Calculated properties

We ran r²SCAN on Sn2IF3 (C222_1, no. 20) and found that its magnetic moment per atom is 0.00 μ_B/atom.